| Crystal | Symmetry | Functional | RI (long-wavelength limit) | Electronic dielectric constant | Index of refraction at 589 nm | Δn (long-wavelength limit) | Optical anisotropy Δn (589 nm) | Abbe number |
|---|---|---|---|---|---|---|---|---|
| La3FeInS7 | P63 | r²SCAN shifted to the HSE06 gap | 2.36 | 5.59 | 2.45 | 0.021 | 0.034 | 20 |
| K2BaPa2O7 | I4/mmm | r²SCAN shifted to the HSE06 gap with spin–orbit coupling | 1.85 | 3.41 | 1.88 | 0.043 | 0.044 | 40 |